[SevenNet-l3i5 (machine-learned potential)] trigonal WRuAl intermetallic (P3_112, no. 151) (remark: doubtful: the cell is unstable against strain in DFT): second-order elastic constant C44 = 21.53 GPa, ν_VRH = 0.417, polycrystalline P-wave velocity = 4.725 km s⁻¹, aggregate shear-wave velocity VS = 1.781 km s⁻¹, Debye temperature from elastic wave velocities = 244.4 K
[PBEsol] cubic Nb3CrRu4 intermetallic (Im-3m, no. 229): second-order elastic constant C44 = 115.4 GPa, largest atomic spin magnetic moment = 2.915 Bohr magnetons, ν_VRH = 0.379, polycrystalline P-wave velocity = 5.748 km s⁻¹, aggregate shear-wave velocity VS = 2.536 km s⁻¹, Debye temperature from elastic wave velocities = 346.1 K
[PET-OMat-S (machine-learned potential)] tetragonal WCo3In2 intermetallic (P4/mmm, no. 123): second-order elastic constant C44 = 82.23 GPa, ν_VRH = 0.356, polycrystalline P-wave velocity = 4.288 km s⁻¹, aggregate shear-wave velocity VS = 2.026 km s⁻¹, Debye temperature from elastic wave velocities = 277.9 K
[MACE-MPA-0 (machine-learned potential)] tetragonal lanthanum rhodium zinc germanide (La2Rh4ZnGe3) (P-4m2, no. 115): second-order elastic constant C44 = 36.24 GPa, ν_VRH = 0.370, polycrystalline P-wave velocity = 4.193 km s⁻¹, aggregate shear-wave velocity VS = 1.905 km s⁻¹, Debye temperature from elastic wave velocities = 239.9 K
[MACE-MPA-0 (machine-learned potential)] hexagonal zirconium tantalum aluminum carbide (ZrTa2AlC2) (P6_3mc, no. 186): second-order elastic constant C44 = 125.4 GPa, ν_VRH = 0.252, polycrystalline P-wave velocity = 6.006 km s⁻¹, aggregate shear-wave velocity VS = 3.460 km s⁻¹, Debye temperature from elastic wave velocities = 475.4 K
[r2SCAN] ScMn2Si2 (I4/mmm) (remark: doubtful): second-order elastic constant C44 = 91.39 GPa, ν_VRH = 0.248
[MACE-MPA-0 (machine-learned potential)] Ru2Ga3 (I4/mmm): second-order elastic constant C44 = 66.19 GPa, ν_VRH = 0.319, polycrystalline P-wave velocity = 5.322 km s⁻¹, aggregate shear-wave velocity VS = 2.747 km s⁻¹, Debye temperature from elastic wave velocities = 377.6 K
[PET-OMat-S (machine-learned potential)] SnSiS4 (I-4): second-order elastic constant C44 = 16.90 GPa, ν_VRH = 0.222, polycrystalline P-wave velocity = 3.274 km s⁻¹, aggregate shear-wave velocity VS = 1.958 km s⁻¹, Debye temperature from elastic wave velocities = 215.2 K